Computed values

Ti₂AlSi in P4/mmm, #123 by MACE-MPA-0 (machine-learned potential) => lowest zone-center optical phonon frequency (negative if imaginary) 204.4 cm^-1
MgPdCuGe in F-43m, #216 by PBEsol => density of electronic states g(E) within roughly 0.2 eV on either side of the Fermi level 0.280 states/eV per atom, average band velocity magnitude at EF 8.911 10⁵ m/s, Hill shear modulus 19.06 GPa, Hill Young's modulus EH 54.13 GPa, elastic stiffness constant C11 119.0 GPa, elastic stiffness constant C12 110.0 GPa
Mg₂PbS₃ in P-3m1, #164 by revTPSS => calculated energy gap 1.24 eV
SrYAuSTe₂ in Cmcm, #63 by PBE0 => calculated energy gap 2.05 eV